DFT results

Task: estimate the transition-state theory with Eckart tunneling on PW6B95-D3(BJ)//ωB97X-D3(BJ) result for the gas-phase ligand exchange V(N(CH3)2)4 + SiH2Cl2 → V(N(CH3)2)3Cl + SiH2ClN(CH3)2 (remark: not checked against measurements; part of the path wasn't followed, so the barrier may be higher).
Answer: log10 of the high-pressure-limit rate constant (cm³ molecule⁻¹ s⁻¹) at 100 °C -18.9, log10 of the high-pressure-limit rate constant (cm³ molecule⁻¹ s⁻¹) at 200 °C -18.3, log10 of the high-pressure-limit rate constant (cm³ molecule⁻¹ s⁻¹) at 300 °C -17.9 and log10 of the high-pressure-limit rate constant (cm³ molecule⁻¹ s⁻¹) at 400 °C -17.5